Calculated properties

LAK on r2SCAN geometries predicts that an In atom (neighbours O at 2.15, 2.17, 2.27 and 2.37 Å; nearest metal Zn at 2.95 Å; 2.23 Å from the defect) with the most spin in its sphere at an O vacancy holding one H (charge 0; as H on metal; the missing O was bonded to 2 In, 1 Ga and 1 Zn; nearest metals Ga at 2.1 Å, In at 2.2 Å, Zn at 2.3 Å, In at 2.3 Å and Zn at 3.3 Å) in am-InGaZnO4 (remark: a learned potential made the glass; the structure isn't a minimum in HSE06; it may ionize in a larger cell; this form is never the stable one in HSE06) has a local s spin magnetization inside the PAW sphere of 0.220 electrons, a p-projected spin density integrated over the atomic PAW sphere of 0.085 electrons and a d-orbital spin population in the atom's PAW sphere of -0.005 electrons.
PBEsol on HSE06 geometries predicts that the mean line of the regular Si atoms inside the 4H-SiC in a stack of SiO2/4H-SiC(11-20) system with nitrogen incorporation (remark: one small model of the interface; the frozen core made Si's shifts 12% too large in test molecules) has an atom-to-atom standard deviation σ of the Si 2p chemical shift (initial state) of 0.07 eV.
ωB97M-V//ωB97X-D3(BJ) predicts that the gas-phase ion-pair formation e⁻ + Si(OH)(OtBu)2 → Si(OtBu)2⁺ + OH⁻ + e⁻ (remark: not checked against measurements) has a 0 K thermochemical threshold energy of 9.52 eV.
RPBE//rev-vdW-DF2 gives SiHN(CH3)2 on the Si-terminated (110) surface of Mo3Si (remark: the same calculation in rev-vdW-DF2 missed its lab check; some starts fell apart, so it may be short-lived) a formation energy referenced to gas-phase CH4, NH3, SiH4 and H2 of 1.63 eV.
r2SCAN predicts that an In atom (with a share of the trapped electrons; neighbours O at 2.11, 2.14, 2.15, 2.31 and 2.51 Å; nearest metal In at 2.92 Å; 2.91 Å from the defect) at interstitial H (charge -1; as a hydroxyl; nearest metals Ga at 2.4 Å, Zn at 2.6 Å, In at 2.8 Å, In at 2.9 Å and Ga at 3.2 Å) in a-InGaZnO (In:Ga:Zn = 1:4:1) (remark: such values missed their lab check, which had only other elements; a learned potential made the glass; metals trap two of the electrons, and in HSE06 such forms are almost never as stable as charge +1) has an indium-115 quadrupolar coupling C_Q of 314 MHz and a quadrupolar asymmetry of 0.26.
HSE06-D3(BJ)//r2SCAN+rVV10 with a ωB97M-V cluster correction gives the etch step (*NH)SiF3 + HF(g) + H2O(g) → *NH2 + H2O(g) + SiF4(g) (HF breaking the last Si-N back bond, with H2O as the proton's relay) on α-cristobalite SiO2(101) with 4.9 single silanols per nm² (1.63 nm² cell) (remark: r2SCAN+rVV10 missed its lab check on barriers; a lower path may exist) a barrier height ΔE‡ above the adsorbed pre-reaction complex of 0.96 eV, an ETS (relative to separated reactants) of -0.27 eV, an activation energy Ea of the reverse reaction from an intermediate of 1.17 eV and an overall reaction barrier, taken as the greatest climb from any state to a later one on the energy profile including desorption of 0.96 eV.
ωB97M-V//ωB97X-D3(BJ) predicts that the gas-phase ion-pair formation e⁻ + Cu(dmap) → Cu⁻ + dmap⁺ (rearranged) + e⁻ (dmap: 1-dimethylamino-2-propoxo) (remark: not checked against measurements) has a 0 K thermochemical threshold energy of 6.80 eV.
CCSD(T)//ωB97X-D3(BJ) gives the gas-phase dissociative electron attachment e⁻ + ZrCpMe → ZrMe + Cp⁻ (remark: not checked against measurements; a ground state's spin is unsure; spin-contaminated) a 0 K thermochemical threshold energy of 2.80 eV.
r2SCAN+rVV10 predicts that graphene-supported Sn_5 cluster (unreacted with the surface) (remark: this method missed its lab check) has an energy of the heaped or upright form less the flat-lying form of -0.80 eV.
r2SCAN+rVV10 predicts that adsorbed SiF4 on an unsupported WSe2 monolayer (coverage 0.66 per nm², intact) has a closest nonbonded contact between adsorbate Si and surface Se of 3.56 Å and a largest Si-F bond length change, adsorbed minus free molecule of 0.002 Å.
transition-state theory on rev-vdW-DF2 with r2SCAN+rVV10's prefactor predicts that a single Ni adatom on bare TiN(100) (remark: the same calculation in r2SCAN+rVV10 missed its lab check on barriers) has a hopping rate per path in the easiest direction at 25 °C of 210000 s⁻¹, a hopping rate per path in the easiest direction at 100 °C of 4.9e+06 s⁻¹, a hopping rate per path in the easiest direction at 250 °C of 1.8e+08 s⁻¹ and a hopping rate per path in the easiest direction at 400 °C of 1.3e+09 s⁻¹.
RPBE on rescaled r2SCAN geometries predicts that an unsupported 4.05-nm-thick nanosheet with (110) faces, made of nickel monoaluminide [Pm-3m] (20 atomic layers, 300 K, current along [1-10]) (remark: not checked against measurements) has a Sharvin conductance per width GSh/W at a Fermi-level offset of -0.2 eV of 45.8 G₀/nm, a Sharvin conductance per width GSh/W at a Fermi-level offset of -0.1 eV of 46.6 G₀/nm, a Sharvin conductance per width GSh/W at a Fermi-level offset of +0.1 eV of 47.3 G₀/nm and a Sharvin conductance per width GSh/W at a Fermi-level offset of +0.2 eV of 48.1 G₀/nm.
RPBE on rescaled r2SCAN geometries gives an added hydrogen atom in amorphous TiN (in one cell, at the most stable site, with nearby atoms Ti 1.85, Ti 1.90, Ti 1.91 Å away, without zero-point energy) (remark: not checked against measurements; a learned potential made the glass) a dissolution energy per atom from gaseous H2 at the most stable site of -0.38 eV.
ωB97M-V/SMD//B3LYP-D4 gives the second transition state in the aqueous oxidation of the Ge-Si bond of GeF3-SiH3 (a cluster model of SiGe) by HO2⁻ (3 further explicit waters, etchant at 1 mol/L, multistep oxidation; at this point: Ge-O forms and O-O breaks) an intrinsic atomic orbital (IAO) charge on the Ge center of 1.09 e, an intrinsic atomic orbital (IAO) charge of the departing silicon of 1.02 e and a Wiberg index of the developing Ge···O bond of 0.41.
LC-ωPBE-D3(BJ)/SMD//B3LYP-D4 predicts that the aqueous reaction HF + SiF(OH)3 → H2O + SiF2(OH)2 (undissociated molecules at 1 mol/L in pure water, no explicit solvent) (remark: checked against only a few measurements; the continuum hydrates HF too weakly) has a reaction free energy at 25 °C of -27.3 kJ mol⁻¹.
r2SCAN molecular dynamics gives a primary knock-on oxygen atom in aluminum oxide (corundum structure, bonded to 4 Al, 190-atom cell at 0 K, kicked about 3° off [0001], 49° from pointing at a bonded neighbour, on a line that passes 0.3 Å from the O atom 4.3 Å ahead) (remark: this method missed its lab check in oxides) a threshold displacement energy for any permanent damage of 34.2 eV and a threshold displacement energy for Frenkel pair formation (not necessarily involving the struck atom) of 34.2 eV.
r2SCAN gives an extra In atom in organosilicate glass (SiCOH) with one methyl group to three Si (charge +1, mean over cells) (remark: the glass is a bond-switching model) a Bader charge of In at the highest-energy point of the migration path of 0.90 e, a total magnetization at the diffusion saddle point of 0 Bohr magnetons, a shortest interatomic distance to In at the migration transition state of 2.58 Å and an E_strain of the glass (transition state of migration) of 0.39 eV.
scalar-relativistic PBE0 predicts that a neutral V atom interacting with a neutral W atom in vacuum (lowest electronic state found, head-on collision, by centre-of-mass energy) (remark: not checked against measurements; lacks spin-orbit coupling, which matters here) has a minimum internuclear distance at a collision energy of 1 eV of 1.609 Å, a minimum internuclear distance at a collision energy of 3 eV of 1.533 Å, a minimum internuclear distance at a collision energy of 10 eV of 1.403 Å, a minimum internuclear distance at a collision energy of 30 eV of 1.245 Å and a minimum internuclear distance at a collision energy of 100 eV of 1.036 Å.
DD-RSH-CAM gives Mo on Li's site in ferroelectric LiNbO3 [R3c] (remark: less sure for a partly filled d or f shell; a charge may not be stable) a transition level (+3/+4) above Ev of 3.37 eV, a transition level (+3/+4) below Ec of 2.92 eV, a double donor level (+1/+2) above Ev of 5.02 eV, a double donor level (+1/+2) below Ec of 1.27 eV, a donor level (0/+1) above Ev of 5.12 eV and a donor level (0/+1) below Ec of 1.17 eV.
PBEsol gives perovskite SrTiO3 with 1 Ti replaced by Hf in a supercell of 4 formula units ((111) film at 0% biaxial strain, space group P1, pseudocubic axes a ≤ b ≤ c) (remark: not checked against measurements; for one orientation of the dopants) a lattice parameter along the a axis of 3.931 Å, a b of 3.932 Å, a cell parameter along the c axis of 3.966 Å, a formula-unit volume of 61.29 Å^3, a mean interoctahedral B–X–B bond angle of 166.1 ° and a maximum lattice angle deviation from 90° of 0.3 °.
r2SCAN-D4//ωB97X-D3(BJ) predicts that the gas-phase ion-pair formation e⁻ + RhCl(CO)3 → RhCl(CO)2⁻ + CO⁺ + e⁻ (remark: not checked against measurements) has a 0 K thermochemical threshold energy of 12.89 eV.
ωB97X-D3(BJ) gives gaseous HfCl(NH3)⁺ (singlet, cation of: amminechlorohafnium) a zero-point vibrational energy (ZPVE) of 1.059 eV, a lowest harmonic vibrational frequency of 38 cm⁻¹ and a highest harmonic frequency ω_max of 3525 cm⁻¹.
r2SCAN+rVV10 predicts that cation-deficient wurtzite Al0.67Sc0.33N with 4.17% of cation sites vacant to compensate Hf on 12.5% of cation sites (stress-free, one quasi-random Al24Sc16Hf6N48 cell) has an average volume per cation of 23.76 Å^3, a lattice constant ratio (c/a) of 1.413 and a ū (cell-averaged internal parameter) of 0.4282.
RPBE + defect scattering theory predicts that Al3Lu [Pm-3m] (remark: not checked against measurements; this defect holds the excess only below a site fraction of about 6e-03 at 400 °C) has a vacancy resistivity per at.% of Al in excess of stoichiometry, dilute limit, for vacant Lu sites of 15.9 micro-ohm cm.